Calculated properties

Task: estimate the result of a mean-field microkinetic model on rev-vdW-DF2 (worse than guessing on published processes) for thermal ALD of Rh on Rh(211) from Rh(EtCp)(chd), then CH3OH (doses: 10 Pa for 2 s then 100 Pa for 10 s, with 5 s purges, chd: 1,3-cyclohexadiene) (remark: this model missed its lab check; every site acts as a step edge in the model; the precursor already loosens a ligand as it lands; the model has no sink for the precursor's carbon, so any that stays limits growth; no growth of Rh, with solid C favoured; that may be false, as this functional puts deposition too far uphill).
Answer: net Rh gain per ALD cycle at a substrate temperature of 100 °C 0.00 atoms/nm², net Rh gain per ALD cycle at a substrate temperature of 200 °C 0.00 atoms/nm², net Rh gain per ALD cycle at a substrate temperature of 300 °C 0.00 atoms/nm² and net Rh gain per ALD cycle at a substrate temperature of 400 °C 0.00 atoms/nm²